DFT results

crystal, space group, functional, remark, formation enthalpy [eV/atom]
KYIn2I6, R3, DFT-HSE06, -, -1.3
Lu3Ta2N5O2, I4/mmm, DFT-HSE06, doubtful: it includes the strain energy of another functional's geometry, -1.8
PdNi2SnIn6, Pm, DFT-r2SCAN, -, -0.1
Cs3NaS4, Immm, DFT-HSE06, -, -1.0
AgNCO, Pm, rev-vdW-DF2, -, 0.4
Zn2AgGaSe4, Amm2, DFT-r2SCAN, -, -0.6
Pt6GeSi2, Fmmm, rSCAN, doubtful: it includes the strain energy of another functional's geometry, -0.6
CaRuCuSi2, C2, DFT-HSE06, doubtful: it includes the strain energy of another functional's geometry, -0.6
MgInGaSiO6, R3, DFT-r2SCAN, -, -2.5
SrInAlSe4, P4/nbm, MACE-MPA-0 (machine-learned potential), -, -1.1
Ti4Co8Sn3Si, R-3m, SevenNet-l3i5 (machine-learned potential), -, -0.5
Sr4TaNbN2O6, Amm2, SevenNet-0+D3(BJ) (machine-learned potential), -, -2.6